DFT results

We ran r²SCAN+rVV10 on KCuHgBr4 (potassium copper mercury bromide) [#11] and found that its magnitude of C_Q(Cu) is 37.5 MHz and its position of the highest-frequency peak in the copper NQR spectrum is 19.1 MHz.
We ran r²SCAN+U on Co3Al2Si3O12 [Ia-3d] and found that its magnitude of C_Q(Al) is 0.954 MHz, its position of the highest-frequency peak in the aluminum NQR spectrum is 0.286 MHz, its principal EFG component V_zz at the Si site is -1.67 ×10²¹ V/m², its η of the EFG at Si is 0.00, its principal EFG component V_zz at the O site is 5.03 ×10²¹ V/m² and its η of the EFG at O is 0.22.
When NbW2MoS8 (niobium tungsten molybdenum sulfide) [#25] is calculated with r²SCAN+rVV10, the magnitude of C_Q(Mo) is 3.97 MHz and the position of the highest-frequency peak in the molybdenum NQR spectrum is 1.19 MHz.
We ran r²SCAN+rVV10 on La2YInN (lanthanum yttrium indium nitride) [#123] and found that its magnitude of C_Q(N) is 0.537 MHz and its position of the highest-frequency peak in the nitrogen NQR spectrum is 0.403 MHz.
When Ca2NpVO6 (calcium neptunium vanadium oxide) [#14] is calculated with r²SCAN+U, the magnitude of C_Q(V) is 8.48 MHz and the position of the highest-frequency peak in the vanadium NQR spectrum is 1.80 MHz.
We ran r²SCAN+rVV10 on TlAgCeCl6 (thallium silver cerium chloride) [#163] and found that its magnitude of C_Q(Cl) is 9.06 MHz and its position of the highest-frequency peak in the chlorine NQR spectrum is 4.67 MHz.
When LaCu2Sb2O4S2 [#139] is calculated with r²SCAN+rVV10, the magnitude of C_Q(Cu) is 17.5 MHz, the position of the highest-frequency peak in the copper NQR spectrum is 8.77 MHz, the principal EFG component V_zz at the Sb site is -16.3 ×10²¹ V/m², the η of the EFG at Sb is 0.00, the magnitude of C_Q(Sb) is 214 MHz and the position of the highest-frequency peak in the antimony NQR spectrum is 64.1 MHz.
We ran DFT (r2SCAN) on intermetallic ScMg4Zr [#47] and found that its magnitude of C_Q(Zr) is 23.9 MHz and its position of the highest-frequency peak in the zirconium NQR spectrum is 7.13 MHz.
When LiZn2Mn3O8 (lithium zinc manganese oxide) [#12] is calculated with r²SCAN+U, the magnitude of C_Q(Zn) is 4.41 MHz and the position of the highest-frequency peak in the zinc NQR spectrum is 1.21 MHz.
When Rb2CaThO4 (rubidium calcium thorium oxide) [#10] is calculated with DFT (r2SCAN), the magnitude of C_Q(Th) is 4085 MHz and the position of the highest-frequency peak in the thorium NQR spectrum is 1220 MHz.
When PaOS [#129] is calculated with DFT (r2SCAN), the magnitude of C_Q(S) is 3.77 MHz and the position of the highest-frequency peak in the sulfur NQR spectrum is 1.89 MHz.
We ran DFT (r2SCAN) on Na2NiVS4 (sodium nickel vanadium sulfide) [#2] and found that its magnitude of C_Q(V) is 3.86 MHz and its position of the highest-frequency peak in the vanadium NQR spectrum is 0.750 MHz.
We ran DFT (r2SCAN) on Hf2TiS4 (hafnium titanium sulfide) [#12] and found that its magnitude of C_Q(Ti) is 16.5 MHz and its position of the highest-frequency peak in the titanium NQR spectrum is 3.29 MHz.
When Cs2BaPb4 [Cmcm] is calculated with DFT (r2SCAN), the magnitude of C_Q(Ba) is 58.4 MHz and the position of the highest-frequency peak in the barium NQR spectrum is 30.5 MHz.
When K2Mn2US6 [C2/m] is calculated with DFT (r2SCAN), the magnitude of C_Q(Mn) is 11.5 MHz and the position of the highest-frequency peak in the manganese NQR spectrum is 3.31 MHz.
We ran DFT (r2SCAN) on Sr2Ir3ZnSn4 [P-4m2] and found that its magnitude of C_Q(Zn) is 1.37 MHz and its position of the highest-frequency peak in the zinc NQR spectrum is 0.411 MHz.
When BaMgS2 (barium magnesium sulfide) [#63] is calculated with r²SCAN+rVV10, the magnitude of C_Q(Mg) is 3.43 MHz and the position of the highest-frequency peak in the magnesium NQR spectrum is 0.995 MHz.
We ran DFT (r2SCAN) on Ba2Cu3InGe4 [P-4m2] and found that its magnitude of C_Q(In) is 93.0 MHz and its position of the highest-frequency peak in the indium NQR spectrum is 15.5 MHz.
When intermetallic ScRuAl4 [#51] is calculated with DFT (r2SCAN), the magnitude of C_Q(Ru) is 24.2 MHz and the position of the highest-frequency peak in the ruthenium NQR spectrum is 6.82 MHz.
When intermetallic MgZnGa [#12] is calculated with DFT (r2SCAN), the magnitude of C_Q(Zn) is 11.0 MHz, the position of the highest-frequency peak in the zinc NQR spectrum is 3.25 MHz, the principal EFG component V_zz at the Ga site is 5.60 ×10²¹ V/m², the η of the EFG at Ga is 0.20, the magnitude of C_Q(Ga) is 23.2 MHz and the position of the highest-frequency peak in the gallium NQR spectrum is 11.7 MHz.
We ran DFT (r2SCAN) on intermetallic SrAu2In [#166] and found that its magnitude of C_Q(In) is 276 MHz and its position of the highest-frequency peak in the indium NQR spectrum is 46.0 MHz.
When TiTaSe4 [P2/m] is calculated with r²SCAN+rVV10, the magnitude of C_Q(Ta) is 1169 MHz and the position of the highest-frequency peak in the tantalum NQR spectrum is 249 MHz.
We ran DFT (r2SCAN) on TiNb5Ru10B4 (titanium niobium ruthenium boride) [#83] and found that its magnitude of C_Q(B) is 0.103 MHz and its position of the highest-frequency peak in the boron NQR spectrum is 0.059 MHz.
We ran r²SCAN+rVV10 on Rb2KCd2Cl7 (rubidium potassium cadmium chloride) [#139] and found that its magnitude of C_Q(K) is 0.359 MHz, its position of the highest-frequency peak in the potassium NQR spectrum is 0.180 MHz, its principal EFG component V_zz at the Cd site is -2.52 ×10²¹ V/m² and its η of the EFG at Cd is 0.00.
We ran r²SCAN+rVV10 on C8H8Br2O2 [#14] and found that its magnitude of C_Q(Br) is 566 MHz and its position of the highest-frequency peak in the bromine NQR spectrum is 284 MHz.
We ran DFT (r2SCAN) on Sc2InIO8 [#65] and found that its magnitude of C_Q(In) is 381 MHz, its position of the highest-frequency peak in the indium NQR spectrum is 59.1 MHz, its principal EFG component V_zz at the I site is 1.74 ×10²¹ V/m², its η of the EFG at I is 0.77, its magnitude of C_Q(I) is 29.0 MHz and its position of the highest-frequency peak in the iodine NQR spectrum is 7.96 MHz.
We ran DFT (r2SCAN) on intermetallic LaCuPb [#194] and found that its magnitude of C_Q(Cu) is 29.8 MHz, its position of the highest-frequency peak in the copper NQR spectrum is 14.9 MHz, its principal EFG component V_zz at the Pb site is -6.90 ×10²¹ V/m² and its η of the EFG at Pb is 0.00.
When Ag2CuAlTe4 (silver copper aluminum telluride) [#82] is calculated with r²SCAN+rVV10, the magnitude of C_Q(Al) is 0.316 MHz, the position of the highest-frequency peak in the aluminum NQR spectrum is 0.095 MHz, the principal EFG component V_zz at the Te site is 7.69 ×10²¹ V/m² and the η of the EFG at Te is 0.10.
We ran r²SCAN+rVV10 on C7H12Cl3NO4S [#2] and found that its magnitude of C_Q(S) is 44.8 MHz and its position of the highest-frequency peak in the sulfur NQR spectrum is 23.8 MHz.
We ran DFT (r2SCAN) on Hf2NiGeSi [C2/m] and found that its magnitude of C_Q(Ge) is 37.4 MHz, its position of the highest-frequency peak in the germanium NQR spectrum is 6.19 MHz, its principal EFG component V_zz at the Si site is 3.60 ×10²¹ V/m² and its η of the EFG at Si is 0.33.
When Ca8Pd2Zn [Cm] is calculated with DFT (r2SCAN), the magnitude of C_Q(Zn) is 3.35 MHz and the position of the highest-frequency peak in the zinc NQR spectrum is 0.977 MHz.
When Rb3Cu2CoF9 (rubidium copper cobalt fluoride) [#5] is calculated with r²SCAN+U, the magnitude of C_Q(Co) is 91.9 MHz and the position of the highest-frequency peak in the cobalt NQR spectrum is 19.7 MHz.